Relaxed structures from a DFT study of interstitial Pt in Al2O3 (R-3c)

They can include metastable forms and reference structures, such as a clean host or a free molecule. Learned potentials proposed many of the starting structures, and made any amorphous part.

A periodic cell (Al76O114Pt, charge -2), relaxed in HSE06:
191
Lattice="4.7596 10.9917 -4.3321 7.1393 -9.6178 -4.3321 -11.8989 -1.374 -4.3321" pbc="T T T"
Al 0.009 -0.015 -11.083
Al -0.003 -2.758 -10.585
Al -2.366 1.348 -10.58
Al 2.377 1.371 -10.614
O -3.082 -5.409 -9.764
O 1.45 -0.008 -9.774
O 4.031 1.285 -9.772
O -3.103 2.837 -9.757
O 1.647 2.854 -9.758
O -0.931 -4.131 -9.745
O -3.117 -2.867 -9.745
O 1.619 -2.867 -9.736
O -0.735 -1.274 -9.744
O 4.032 -1.234 -9.744
O -3.29 -0.004 -9.744
O 6.227 0.036 -9.735
O -0.722 1.236 -9.741
O -0.901 4.047 -9.722
O -3.446 5.31 -9.415
Al -4.748 -5.592 -8.997
Al -0.003 -5.503 -8.906
Al -2.38 -1.381 -8.898
Al 2.383 -1.377 -8.94
Al 7.122 -1.371 -8.934
Al -4.764 2.742 -8.893
Al -0.002 2.724 -8.894
Al 4.757 2.761 -8.923
Al -4.7 -8.299 -8.491
Al -2.398 -4.141 -8.42
Al 2.376 -4.118 -8.432
Al -4.772 -0.004 -8.442
Al -0.002 -0.001 -8.441
Al 4.74 0.009 -8.435
Al 9.523 -0.011 -8.419
Al -2.435 4.109 -8.408
Al 2.366 4.127 -8.432
Al -4.722 8.196 -8.415
Pt -5.945 -2.904 -8.151
O 3.055 -0.051 -7.663
O -3.814 -9.648 -7.595
O -6.355 -8.47 -7.575
O -1.641 -8.361 -7.588
O -4.066 -6.788 -7.595
O 0.73 -6.757 -7.575
O -1.467 -5.512 -7.585
O 3.269 -5.484 -7.596
O 0.712 -4.239 -7.576
O -1.65 -2.643 -7.59
O 3.072 -2.608 -7.639
O 7.907 -2.625 -7.638
O 0.892 -1.37 -7.594
O 5.693 -1.357 -7.625
O 10.441 -1.384 -7.574
O -6.409 -0.053 -7.618
O -1.63 -0.094 -7.573
O 7.881 -0.098 -7.603
O 10.251 1.444 -7.57
O -4.036 1.468 -7.585
O 0.713 1.497 -7.601
O 5.472 1.513 -7.608
O -6.235 2.737 -7.575
O -1.474 2.749 -7.565
O 3.29 2.771 -7.605
O 8.07 2.751 -7.588
O 0.722 4.015 -7.573
O 5.478 4.021 -7.591
O -6.417 5.594 -7.578
O -1.64 5.613 -7.63
O 3.097 5.606 -7.578
O -6.413 8.123 -7.581
O -4.012 9.724 -7.602
O -4.012 -4.333 -7.522
O 5.469 -4.236 -7.523
O -3.781 -1.334 -7.546
O -4.058 3.94 -7.506
O -3.883 6.905 -7.486
O 0.964 6.896 -7.501
O -1.651 8.175 -7.502
Al -7.046 -6.934 -6.816
Al -2.408 -6.881 -6.753
Al 2.356 1.402 -6.775
Al 7.138 1.399 -6.768
Al 2.415 -6.827 -6.741
Al -0.013 -2.76 -6.744
Al 9.523 -2.767 -6.743
Al 4.707 -2.683 -6.7
Al -7.138 1.359 -6.736
Al -2.396 1.393 -6.73
Al -4.754 5.49 -6.738
Al -0.017 5.502 -6.726
Al 4.723 5.487 -6.732
Al -2.378 9.638 -6.73
O -6.577 -5.131 -6.508
Al -4.564 -2.685 -6.428
Al -7.013 -1.433 -6.362
Al -0.018 -5.507 -6.271
Al 2.323 -1.351 -6.322
Al 7.162 -1.352 -6.339
Al -2.313 -1.309 -6.257
Al -9.51 2.71 -6.274
Al -0.03 2.769 -6.253
Al 4.762 2.778 -6.285
Al -2.41 6.886 -6.328
Al 2.392 -9.588 -6.232
Al -4.764 2.751 -6.236
Al 7.069 6.835 -6.19
Al 2.373 6.875 -6.225
Al -4.774 -5.459 -6.148
Al 4.867 -5.371 -5.958
O 6.651 -5.745 -5.618
O 6.33 -2.811 -5.61
O 3.954 -1.345 -5.639
O 3.819 -3.888 -5.485
O -8.02 -2.797 -5.46
O 1.629 0.138 -5.452
O 6.417 0.204 -5.53
O 3.79 1.446 -5.465
O 4.047 -9.713 -5.403
O 6.434 -8.188 -5.424
O 1.672 -8.105 -5.403
O -0.932 -6.869 -5.426
O 3.873 -6.83 -5.381
O -3.101 -5.612 -5.386
O 1.625 -5.615 -5.41
O -0.738 -4.016 -5.415
O -3.14 -2.673 -5.351
O 1.397 -2.721 -5.427
O -10.218 -1.511 -5.428
O -0.711 -1.465 -5.414
O -7.809 0.072 -5.437
O -3.091 0.133 -5.395
O -10.35 1.299 -5.437
O -5.667 1.387 -5.394
O -0.916 1.373 -5.425
O -7.862 2.621 -5.416
O -3.114 2.631 -5.399
O 1.625 2.648 -5.431
O 6.41 2.667 -5.441
O -5.511 4.236 -5.41
O -0.751 4.248 -5.402
O 3.999 4.232 -5.431
O -3.301 5.493 -5.414
O 1.45 5.498 -5.416
O 6.149 5.454 -5.41
O -0.746 6.756 -5.423
O 4.014 6.756 -5.398
O 1.655 8.375 -5.408
O 6.371 8.365 -5.401
O 3.84 9.611 -5.407
O -5.424 -1.433 -5.311
O -5.237 -3.907 -5.175
Al -7.054 -4.278 -4.877
Al 4.606 0.052 -4.708
Al 4.79 -8.255 -4.565
Al 2.241 -4.109 -4.592
Al -9.451 -0.046 -4.601
Al 0.007 0.01 -4.581
Al 2.364 4.13 -4.588
Al 4.758 8.24 -4.553
Al -2.362 -4.116 -4.532
Al -4.737 0.044 -4.534
Al -2.406 4.123 -4.479
Al 2.388 -6.857 -4.08
O 5.447 -4.771 -4.119
Al -0.022 -2.726 -4.085
Al -7.126 1.372 -4.093
Al -2.368 1.385 -4.092
Al 2.36 1.398 -4.117
Al -0.027 5.5 -4.081
Al 4.753 5.481 -4.083
Al -4.781 -2.708 -3.892
Al 4.574 -3.279 -3.761
O 0.852 -4.144 -3.255
O -1.446 -0.004 -3.251
O 3.265 0.02 -3.297
O 0.737 1.241 -3.278
O -1.64 2.829 -3.287
O 3.114 2.856 -3.268
O 0.955 4.109 -3.306
O 3.089 -5.374 -3.211
O -1.632 -2.852 -3.217
O 2.941 -2.91 -3.209
O 0.728 -1.257 -3.249
O -4.002 -1.227 -3.189
O -6.2 0.031 -3.22
O -4.014 1.28 -3.225
O 3.115 5.374 -3.25
Al 0.009 2.707 -2.517
Al -2.355 -1.36 -2.385
Al 2.392 -1.357 -2.407
Al 0.02 -0.027 -1.923

A periodic cell (Al76O114Pt, charge -1, net moment 1 μB), relaxed in HSE06:
191
Lattice="4.7596 10.9917 -4.3321 7.1393 -9.6178 -4.3321 -11.8989 -1.374 -4.3321" pbc="T T T"
O 0.752 1.775 -11.245
Al -0.052 -0.009 -10.896
Al 0.007 -2.772 -10.595
Al -2.433 1.369 -10.57
Al 2.376 1.398 -10.548
O -3.101 -5.359 -9.755
O -3.113 -2.853 -9.755
O -0.903 4.106 -9.756
O -0.922 -4.125 -9.747
O 1.654 -2.875 -9.733
O -0.733 -1.301 -9.709
O 4.022 -1.262 -9.741
O -3.343 -0.01 -9.724
O 1.445 -0.021 -9.69
O 6.196 0.002 -9.747
O 4.03 1.275 -9.728
O -3.129 2.865 -9.727
O -3.105 5.367 -9.742
O -0.86 1.201 -9.594
O 1.759 2.939 -9.604
Al -4.743 -5.465 -8.911
Al 0.007 -5.49 -8.906
Al -2.396 -1.381 -8.895
Al 2.376 -1.385 -8.898
Al 7.109 -1.383 -8.906
Al -4.769 2.747 -8.896
Al 0.026 2.723 -8.931
Al 4.758 2.76 -8.894
Al -2.351 6.84 -8.898
Pt -4.424 -10.283 -8.729
Al -2.372 -4.122 -8.425
Al 2.381 -4.124 -8.426
Al -4.76 0 -8.427
Al 4.751 0.005 -8.422
Al 9.483 -0.023 -8.429
Al -2.375 4.103 -8.412
Al 2.387 4.142 -8.372
Al -4.716 8.267 -8.431
Al -0.016 -0.01 -8.346
Al -4.799 -8.096 -8.165
O -6.504 -8.328 -7.551
O -1.64 -8.338 -7.598
O 0.745 -6.744 -7.581
O -6.208 -5.493 -7.569
O -1.443 -5.49 -7.579
O 3.294 -5.483 -7.58
O -4.024 -4.204 -7.588
O 0.731 -4.229 -7.582
O 5.492 -4.217 -7.572
O -6.384 -2.644 -7.602
O -1.658 -2.646 -7.581
O 3.107 -2.639 -7.58
O 7.857 -2.64 -7.581
O -3.84 -1.376 -7.582
O 0.923 -1.387 -7.561
O 5.666 -1.379 -7.586
O 10.429 -1.386 -7.588
O -6.391 -0.117 -7.592
O 3.109 -0.115 -7.577
O 7.833 -0.131 -7.585
O -4.033 1.49 -7.585
O 0.734 1.487 -7.568
O 5.483 1.487 -7.58
O -6.209 2.747 -7.585
O -1.457 2.756 -7.565
O 8.015 2.757 -7.579
O -4.03 4.014 -7.575
O 0.724 4.022 -7.557
O 5.485 4.019 -7.573
O -6.413 5.566 -7.574
O -1.648 5.602 -7.589
O 3.115 5.612 -7.563
O -3.825 6.867 -7.58
O 0.917 6.868 -7.579
O -1.644 8.13 -7.565
O -3.98 -6.651 -7.546
O -1.665 -0.137 -7.539
O 10.102 1.429 -7.489
O 3.324 2.762 -7.547
O -6.384 8.026 -7.545
O -4.021 9.759 -7.547
Al -7.114 1.37 -6.754
Al -2.334 -6.857 -6.691
Al 2.387 -6.857 -6.73
Al -7.172 -6.846 -6.714
Al -0.007 -2.757 -6.742
Al 4.757 -2.752 -6.739
Al -4.749 -2.743 -6.741
Al 9.509 -2.736 -6.742
Al -2.39 1.379 -6.736
Al 2.392 1.377 -6.738
Al 7.124 1.366 -6.743
Al -4.76 5.5 -6.743
Al -0.006 5.5 -6.733
Al 4.762 5.5 -6.729
Al -2.383 9.625 -6.732
Al 2.359 -9.611 -6.254
Al 0.014 -5.482 -6.257
Al 4.774 -5.505 -6.261
Al -7.118 -1.41 -6.273
Al -2.389 -1.371 -6.253
Al 2.388 -1.388 -6.261
Al 7.134 -1.372 -6.266
Al -9.488 2.791 -6.293
Al -4.751 2.758 -6.256
Al -0.004 2.767 -6.266
Al 4.758 2.751 -6.25
Al -2.387 6.878 -6.259
Al -4.736 -5.477 -6.241
Al 2.378 6.857 -6.25
Al 7.131 6.867 -6.25
O -9.862 -1.567 -5.519
O -0.719 -1.508 -5.45
O -10.35 1.448 -5.517
O 3.754 9.519 -5.481
O 3.98 -9.769 -5.407
O 1.638 -8.124 -5.416
O -0.884 -6.842 -5.408
O 3.786 -6.832 -5.403
O -3.09 -5.576 -5.399
O 1.642 -5.59 -5.409
O 6.422 -5.62 -5.361
O -5.459 -4.018 -5.404
O -0.726 -4.009 -5.415
O 4.042 -4.016 -5.413
O -7.935 -2.829 -5.441
O 1.465 -2.756 -5.415
O -3.298 -2.739 -5.411
O 6.221 -2.747 -5.419
O -5.474 -1.489 -5.422
O 4.037 -1.498 -5.424
O -7.767 0.13 -5.444
O -3.127 0.122 -5.431
O 1.66 0.102 -5.438
O 6.4 0.106 -5.428
O -5.653 1.391 -5.41
O -0.927 1.378 -5.436
O 3.839 1.369 -5.426
O -7.838 2.649 -5.429
O -3.111 2.642 -5.423
O 1.65 2.629 -5.42
O 6.4 2.638 -5.411
O -5.482 4.236 -5.412
O 4.03 4.237 -5.41
O -0.731 4.253 -5.428
O -3.299 5.501 -5.417
O 1.458 5.495 -5.414
O 6.214 5.491 -5.413
O 4.031 6.748 -5.411
O -0.743 6.754 -5.415
O 1.602 8.322 -5.424
O 6.417 8.341 -5.424
Al 0.001 -0.008 -4.67
Al -9.391 0.068 -4.704
Al 4.713 -8.237 -4.601
Al -2.38 -4.111 -4.567
Al 2.388 -4.122 -4.573
Al -4.754 0.001 -4.578
Al 4.764 -0.003 -4.586
Al -2.378 4.132 -4.582
Al 2.37 4.111 -4.579
Al 4.766 8.239 -4.574
Al 2.363 -6.855 -4.087
Al -4.769 -2.754 -4.095
Al -0.005 -2.764 -4.102
Al 4.774 -2.754 -4.097
Al -7.105 1.401 -4.09
Al -2.377 1.393 -4.085
Al 2.384 1.365 -4.095
Al -0.003 5.489 -4.092
Al 4.755 5.488 -4.093
O -1.522 -0.12 -3.403
O -1.666 -2.884 -3.266
O 3.12 -2.875 -3.265
O -4.063 -1.269 -3.256
O 0.728 -1.28 -3.283
O 3.344 -0.019 -3.304
O 0.708 1.236 -3.301
O -1.653 2.937 -3.329
O 3.14 2.857 -3.285
O 0.918 4.126 -3.27
O 3.106 5.391 -3.252
O 3.088 -5.371 -3.237
O 0.917 -4.12 -3.246
O -6.214 0.012 -3.247
O -4.021 1.266 -3.237
Al -2.447 -1.428 -2.42
Al 2.414 -1.402 -2.445
Al 0.005 2.736 -2.37
Al -0.179 -0.064 -2.156
O -1.155 1.491 -1.546

A periodic cell (Al76O114Pt), relaxed in HSE06:
191
Lattice="4.7596 10.9917 -4.3321 7.1393 -9.6178 -4.3321 -11.8989 -1.374 -4.3321" pbc="T T T"
O 0.901 1.431 -11.338
Al -0.046 -0.062 -10.86
Al 0.011 -2.772 -10.585
Al 2.419 1.335 -10.502
Al -2.436 1.381 -10.545
O -3.098 -5.354 -9.76
O -3.112 -2.848 -9.757
O 6.205 -0.008 -9.756
O -0.92 -4.124 -9.746
O 1.654 -2.876 -9.734
O -0.734 -1.312 -9.69
O 4.026 -1.263 -9.748
O -3.342 0 -9.714
O 4.052 1.26 -9.734
O -3.144 2.877 -9.7
O 1.702 2.895 -9.665
O -0.921 4.12 -9.744
O -3.13 5.394 -9.731
O 1.464 -0.058 -9.61
O -0.824 1.226 -9.626
Al 0.007 -5.497 -8.906
Al -4.725 -5.388 -8.928
Al -2.4 -1.377 -8.886
Al 2.394 -1.41 -8.869
Al 7.126 -1.377 -8.914
Al 0.003 2.733 -8.894
Al -4.783 2.752 -8.885
Al 4.767 2.753 -8.893
Al -2.376 6.87 -8.895
Pt -4.63 -9.963 -8.697
Al -2.358 -4.118 -8.423
Al 2.38 -4.137 -8.423
Al -4.762 0.005 -8.421
Al 4.761 -0.005 -8.423
Al 9.487 -0.014 -8.418
Al -2.386 4.112 -8.387
Al 2.377 4.124 -8.401
Al -4.748 8.262 -8.438
Al 0.01 -0.018 -8.323
Al -5.029 -7.858 -8.2
O -1.656 -8.35 -7.617
O 0.739 -6.758 -7.581
O -6.208 -5.505 -7.574
O -1.449 -5.501 -7.581
O 3.3 -5.496 -7.579
O -4.026 -4.202 -7.592
O 0.729 -4.243 -7.581
O 5.492 -4.22 -7.577
O 3.111 -2.653 -7.577
O -6.397 -2.645 -7.591
O -1.659 -2.649 -7.576
O 7.864 -2.63 -7.587
O -3.84 -1.374 -7.579
O 5.673 -1.38 -7.588
O 10.441 -1.368 -7.586
O -6.396 -0.117 -7.59
O 3.127 -0.128 -7.563
O 7.836 -0.121 -7.586
O -4.039 1.492 -7.574
O 0.731 1.489 -7.555
O 5.483 1.486 -7.583
O 3.312 2.748 -7.57
O -6.213 2.76 -7.583
O -1.46 2.756 -7.561
O 8.007 2.755 -7.583
O -4.036 4.02 -7.562
O 0.722 4.016 -7.569
O 5.478 4.015 -7.579
O -6.413 5.607 -7.574
O -1.655 5.611 -7.584
O 3.106 5.606 -7.576
O -3.838 6.879 -7.579
O 0.917 6.873 -7.582
O -1.65 8.131 -7.581
O -4.04 9.749 -7.591
O -6.588 -8.276 -7.501
O -3.986 -6.657 -7.535
O 0.927 -1.405 -7.534
O -1.658 -0.132 -7.545
O 10.097 1.431 -7.465
O -6.409 8.13 -7.548
Al -7.121 1.377 -6.762
Al -2.386 9.612 -6.754
Al -2.339 -6.885 -6.709
Al 2.383 -6.873 -6.736
Al -7.227 -6.807 -6.664
Al -0.006 -2.771 -6.737
Al -4.755 -2.736 -6.739
Al 4.759 -2.747 -6.743
Al 9.512 -2.723 -6.744
Al -2.39 1.375 -6.735
Al 2.395 1.366 -6.741
Al 7.118 1.371 -6.736
Al -4.758 5.504 -6.734
Al -0.003 5.501 -6.741
Al 4.749 5.496 -6.735
Al 2.358 -9.626 -6.265
Al 0.008 -5.499 -6.259
Al 4.756 -5.491 -6.283
Al -7.118 -1.388 -6.276
Al 7.136 -1.357 -6.275
Al -9.47 2.806 -6.316
Al 0.002 2.762 -6.256
Al 4.754 2.752 -6.253
Al -2.385 6.874 -6.256
Al 2.38 6.866 -6.258
Al -4.746 -5.47 -6.224
Al -2.385 -1.378 -6.25
Al 2.383 -1.395 -6.247
Al -4.754 2.755 -6.248
Al 7.099 6.875 -6.247
O -10.319 1.442 -5.606
O -10.108 -1.564 -5.526
O -7.809 0.121 -5.452
O 3.827 9.591 -5.46
O 3.99 -9.768 -5.411
O 1.647 -8.131 -5.42
O -0.902 -6.869 -5.417
O 3.814 -6.846 -5.41
O -3.098 -5.592 -5.401
O 1.647 -5.606 -5.41
O 6.408 -5.576 -5.385
O -5.484 -4.008 -5.41
O -0.729 -4.024 -5.416
O 4.04 -4.016 -5.41
O -8.012 -2.774 -5.431
O 1.466 -2.774 -5.414
O -3.303 -2.748 -5.412
O 6.215 -2.725 -5.424
O -5.48 -1.487 -5.421
O -0.719 -1.519 -5.449
O 4.033 -1.5 -5.414
O -3.119 0.115 -5.427
O 1.664 0.102 -5.439
O 6.4 0.11 -5.425
O -5.665 1.382 -5.412
O -0.924 1.377 -5.433
O 3.842 1.367 -5.428
O -3.108 2.636 -5.415
O 1.655 2.632 -5.425
O 6.396 2.642 -5.41
O -7.837 2.651 -5.437
O -5.483 4.234 -5.408
O 4.028 4.247 -5.426
O -0.73 4.25 -5.429
O -3.298 5.498 -5.413
O 1.458 5.503 -5.427
O 6.205 5.498 -5.406
O -0.734 6.76 -5.42
O 4.028 6.762 -5.412
O 1.64 8.345 -5.419
O 6.407 8.345 -5.407
Al 0.002 -0.016 -4.674
Al -9.445 0.097 -4.71
Al 4.656 -8.26 -4.597
Al -2.381 -4.122 -4.567
Al 2.383 -4.127 -4.569
Al -4.753 0.002 -4.58
Al 4.763 -0.004 -4.585
Al -2.372 4.123 -4.585
Al 2.375 4.12 -4.598
Al 4.757 8.25 -4.57
Al 2.354 -6.85 -4.084
Al -0.004 -2.776 -4.111
Al 4.76 -2.753 -4.096
Al -4.763 -2.749 -4.095
Al -7.12 1.389 -4.099
Al -2.364 1.372 -4.09
Al 2.398 1.376 -4.107
Al -0.002 5.502 -4.104
Al 4.758 5.505 -4.097
O -1.472 -0.119 -3.395
O -1.656 -2.879 -3.259
O 3.119 -2.875 -3.252
O -4.047 -1.268 -3.255
O 0.761 -1.307 -3.31
O -6.218 0.003 -3.254
O 3.332 -0.007 -3.282
O 0.734 1.226 -3.309
O -1.64 2.911 -3.302
O 3.158 2.876 -3.318
O 0.922 4.143 -3.292
O 3.111 5.41 -3.26
O 3.067 -5.365 -3.231
O 0.909 -4.124 -3.243
O -4.014 1.257 -3.239
Al -2.406 -1.4 -2.426
Al 2.425 -1.396 -2.435
Al 0.047 2.74 -2.422
Al -0.021 -0.111 -2.148
O -1.067 1.388 -1.548

A periodic cell (Al76O114Pt, charge +1, net moment 1 μB), relaxed in HSE06:
191
Lattice="4.7596 10.9917 -4.3321 7.1393 -9.6178 -4.3321 -11.8989 -1.374 -4.3321" pbc="T T T"
Al 0.029 0.002 -11.064
Al 0.013 -2.761 -10.569
Al -2.372 1.393 -10.596
Al 2.383 1.378 -10.586
O -3.107 -2.872 -9.773
O -0.719 -1.264 -9.767
O -3.307 0.007 -9.784
O -0.722 1.264 -9.752
O -3.107 2.87 -9.768
O -0.924 4.124 -9.753
O -3.112 5.38 -9.757
O -3.111 -5.382 -9.734
O -0.923 -4.125 -9.734
O 1.651 -2.857 -9.733
O 4.026 -1.258 -9.746
O 1.461 0.001 -9.74
O 6.213 -0.005 -9.734
O 4.032 1.263 -9.75
O 1.649 2.855 -9.741
Al -2.384 -1.373 -9.02
Al -4.764 -5.494 -8.899
Al 0.002 -5.491 -8.9
Al 2.384 -1.374 -8.9
Al 7.111 -1.397 -8.882
Al -0.009 2.749 -8.911
Al 4.769 2.743 -8.912
Al -4.761 2.751 -8.93
Al -2.414 6.857 -8.91
Al -4.752 -8.237 -8.41
Al -2.381 -4.134 -8.424
Al 2.372 -4.117 -8.42
Al -4.775 0.012 -8.445
Al 0.009 0.003 -8.433
Al 4.752 0 -8.427
Al -2.387 4.128 -8.436
Al 2.374 4.075 -8.421
Al -4.753 8.252 -8.416
Al 9.518 0.004 -8.238
O -3.862 -1.436 -7.69
O -1.663 -0.105 -7.654
O -4.049 1.538 -7.663
O -3.83 -9.616 -7.574
O -6.407 -8.357 -7.585
O -1.665 -8.346 -7.576
O -4.031 -6.752 -7.571
O 0.726 -6.747 -7.581
O -6.216 -5.492 -7.581
O -1.458 -5.489 -7.566
O 3.303 -5.49 -7.585
O -4.029 -4.23 -7.572
O 0.728 -4.233 -7.572
O 5.483 -4.206 -7.587
O -6.43 -2.643 -7.596
O -1.638 -2.636 -7.605
O 3.099 -2.635 -7.575
O 7.851 -2.65 -7.564
O 0.912 -1.374 -7.572
O 5.675 -1.374 -7.579
O -6.408 -0.108 -7.584
O 3.104 -0.116 -7.581
O 7.853 -0.121 -7.557
O 0.719 1.482 -7.576
O 5.486 1.481 -7.592
O 10.266 1.494 -7.557
O 3.306 2.723 -7.584
O 8.073 2.733 -7.606
O -6.223 2.758 -7.584
O -1.466 2.756 -7.6
O -4.032 4.027 -7.586
O 0.717 4.001 -7.583
O 5.5 3.994 -7.592
O 3.109 5.515 -7.561
O -6.405 5.599 -7.565
O -1.659 5.61 -7.589
O -3.849 6.868 -7.585
O 0.931 6.857 -7.578
O -6.391 8.122 -7.564
O -1.696 8.12 -7.585
O -4.032 9.737 -7.578
O 10.454 -1.385 -7.543
Al -4.804 -2.757 -6.768
Al -2.41 1.399 -6.802
Al -7.133 -6.87 -6.749
Al -2.381 -6.864 -6.731
Al 2.377 -6.868 -6.749
Al 0.011 -2.759 -6.736
Al 9.511 -2.767 -6.731
Al 4.75 -2.742 -6.739
Al -7.138 1.385 -6.741
Al 2.376 1.369 -6.74
Al 7.122 1.385 -6.746
Al -4.755 5.501 -6.735
Al -0.019 5.485 -6.741
Al 4.783 5.465 -6.734
Al -2.385 9.634 -6.743
Al -2.426 -1.364 -6.512
Al 2.382 -9.629 -6.256
Al -4.757 -5.503 -6.256
Al 0 -5.5 -6.253
Al 4.768 -5.485 -6.257
Al -7.163 -1.37 -6.27
Al 2.38 -1.376 -6.258
Al 4.753 2.738 -6.267
Al -4.769 2.774 -6.282
Al -0.006 2.754 -6.269
Al -2.388 6.883 -6.263
Al 7.145 6.859 -6.265
Al 7.121 -1.384 -6.247
Al -9.517 2.755 -6.247
Al 2.408 6.726 -6.221
O -3.345 0.162 -5.779
O 4.063 -9.813 -5.393
O 1.668 -8.142 -5.428
O 6.439 -8.118 -5.385
O -0.919 -6.877 -5.417
O 3.852 -6.891 -5.44
O -3.108 -5.618 -5.406
O 1.658 -5.618 -5.42
O 6.415 -5.599 -5.408
O -5.503 -4.017 -5.417
O -0.728 -3.997 -5.402
O 4.031 -4.012 -5.418
O -8.068 -2.751 -5.42
O -3.294 -2.761 -5.413
O 1.454 -2.75 -5.404
O 6.21 -2.748 -5.406
O -10.226 -1.484 -5.401
O -5.512 -1.504 -5.446
O 4.026 -1.491 -5.42
O -0.698 -1.423 -5.415
O -7.875 0.122 -5.423
O 1.675 0.119 -5.416
O 6.399 0.115 -5.428
O -10.433 1.387 -5.399
O -5.72 1.421 -5.434
O -0.96 1.384 -5.439
O 3.845 1.37 -5.413
O 1.649 2.63 -5.42
O 6.405 2.635 -5.439
O -7.881 2.651 -5.404
O -3.114 2.671 -5.418
O -5.489 4.245 -5.413
O -0.738 4.238 -5.422
O 4.035 4.215 -5.411
O 1.443 5.448 -5.401
O -3.309 5.519 -5.418
O 6.226 5.487 -5.425
O 4.05 6.713 -5.362
O -0.73 6.754 -5.424
O 6.417 8.346 -5.418
O 1.669 8.226 -5.312
O 3.917 9.617 -5.331
Al 4.774 -8.254 -4.581
Al 2.392 -4.14 -4.576
Al -9.512 0.01 -4.563
Al -4.861 0.041 -4.641
Al 4.762 -0.01 -4.581
Al 0.074 0.095 -4.561
Al 2.383 4.098 -4.559
Al -2.384 4.182 -4.581
Al -2.36 -4.181 -4.533
Al 4.806 8.205 -4.53
Al 2.392 -6.88 -4.102
Al -4.84 -2.811 -4.1
Al 0.049 -2.779 -4.059
Al 4.752 -2.755 -4.097
Pt -2.472 -1.037 -4.113
Al -7.174 1.406 -4.089
Al 2.432 1.39 -4.09
Al -2.367 1.541 -4.084
Al 0 5.487 -4.083
Al 4.757 5.481 -4.081
O 3.125 -5.396 -3.266
O 3.105 -2.865 -3.254
O -6.262 0.04 -3.265
O 3.308 -0.007 -3.251
O -4.026 1.257 -3.285
O 0.953 -4.155 -3.248
O -4.282 -1.312 -3.2
O 0.717 -1.246 -3.233
O -1.286 0.315 -3.192
O 0.823 1.31 -3.233
O -1.624 2.942 -3.245
O 3.125 2.873 -3.249
O 0.93 4.127 -3.238
O 3.104 5.38 -3.239
O -1.514 -3.089 -3.1
Al 2.387 -1.383 -2.403
Al 0.026 2.767 -2.39
Al -2.253 -1.639 -2.02
Al 0.058 0.038 -1.894
